Computed values

At the r2SCAN+rVV10 level, the reaction In(OCH3)2* + F* → In vacancy + InF(OCH3)2(g) at a top In atom (originally bonded to 3 O and 3 F) on fluorinated (111) surface of cubic bixbyite In₂O₃, 3.4 F atoms/nm² (1.78 nm² surface cell) (remark: not checked against measurements) shows an etch product desorption energy of 7.07 eV.